Calculated properties

RbCdHfF7 (space group Cmcm) by r2SCAN => average QTAIM atomic volume of Rb 26.7 Å3, average QTAIM atomic volume of Cd 13.7 Å3, average QTAIM atomic volume of Hf 9.4 Å3, average QTAIM atomic volume of F 15.3 Å3